First-principles data

| formula | system | method | remark | result |
|---|---|---|---|---|
| amorphous ternary oxide containing indium and zinc in a mole ratio of 5 to 1 | O atom (bonded to 4 In; 3.22 Å from the defect) at an O vacancy (charge +2; the missing O was bonded to 3 In; nearest metals In at 2.0 Å, In at 2.3 Å, In at 2.7 Å, In at 3.2 Å and In at 3.3 Å) | HSE06 on r2SCAN geometries | such values missed their lab check; a learned potential made the glass | quadrupole coupling C_Q of ¹⁷O -3.12 MHz |
| α-quartz SiO2 | As substitutional on Si paired with a S substitutional on O (As_Si–S_O), charge -1, atom: As with 3 O at 1.82 to 1.99 Å and 1 S at 2.28 Å, part of the defect | HSE06 ΔSCF on r2SCAN geometries | such values missed their lab check | core-level As 3d binding-energy shift (relative to As on Si's site at charge +1) -5.16 eV |
| Au adatom on Cu(111) | unreacted adsorbed state | DFT-PBEsol | the same calculation in r2SCAN+rVV10 missed its lab check | binding energy against the free atom (positive if bound) 3.32 eV |
| the reaction Al(hfac)I2* → AlI2* + hfac* on Al-terminated θ-CuAl2(001) | hfac: hexafluoroacetylacetonate | optB88-vdW//rev-vdW-DF2 | the same calculation in rev-vdW-DF2 missed its lab check | energy of the transition state relative to the gas-phase reactant -2.58 eV |